DFT results

Formula & Symmetry & Theory & Remark & E_form [eV/atom] \\
\hline
Zr2CSb & P63/mmc & HSE06 hybrid DFT & doubtful: it includes the strain energy of another functional's geometry & -0.9 \\
BaSrAuAg & F4̄3m & DFT (PBEsol) & - & -0.4 \\